Simulation summary

Q: What does SCAN give for Cu2ZnSiSeSTe2 (#8) (remark: doubtful: it includes the strain energy of another functional's geometry)?
A: The energy of mixing from Cu2ZnSiS2Te2 and Cu2ZnSiSe2Te2 in the Fmm2 structure is -1.270 meV/atom.